Computed values

We ran HSE on the (100) surface of YCrO4F in C2/m (ending in O over F and Cr, from the bulk band edges) and found that its VBM depth below vacuum is 10.36 eV.